An O atom (bonded to 4 In; 3.47 Å from the defect) at an O vacancy holding one H (charge +1; as H on metal; the missing O was bonded to 2 In and 1 Ga; nearest metals In at 1.9 Å, In at 2.1 Å, Ga at 2.6 Å, Ga at 3.1 Å and Ga at 3.3 Å) in indium gallium oxide (amorphous, 2 In per 1 Ga) was studied in HSE06 on r2SCAN geometries (remark: such values missed their lab check; a learned potential made the glass), where its ¹⁷O QCC (C_Q) equals 1.81 MHz.
An O atom (bonded to 2 Ga and 1 Zn; 3.03 Å from the defect) at an O vacancy holding one H (charge +1; as H on metal; the missing O was bonded to 2 Ga and 1 Zn; nearest metals Ga at 1.7 Å, Ga at 1.8 Å, Zn at 3.4 Å, Ga at 3.9 Å and In at 3.9 Å) in amorphous InGaZnO$_4$ with a low mass density of 5.24 g cm⁻³ was studied in r²SCAN (remark: such values missed their lab check; a learned potential made the glass), where its ¹⁷O QCC (C_Q) equals 4.73 MHz and its electric-field-gradient (EFG) asymmetry η equals 0.55.
An O atom (bonded to 1 In and 3 Zn; 2.57 Å from the defect) at interstitial H (charge +1; as a hydroxyl; nearest metals Zn at 2.5 Å, Zn at 2.5 Å, Zn at 2.6 Å, Zn at 2.6 Å and Zn at 2.6 Å) in amorphous In-Zn oxide (In:Zn = 1:3) was studied in LAK on r2SCAN geometries (remark: such values missed their lab check; a learned potential made the glass; includes a lasting rearrangement of the glass), where its ¹⁷O QCC (C_Q) equals 2.70 MHz.
Within HSE06 on r2SCAN geometries, an O atom (bonded to 2 Ga and 1 Zn at 1.84 to 1.95 Å) in amorphous In-Ga-Zn-O (In:Ga:Zn = 2:2:1) (non-defective cell, melt-quench realization 7) (remark: such values missed their lab check; a learned potential made the glass) is found to have a ¹⁷O QCC (C_Q) of 6.18 MHz.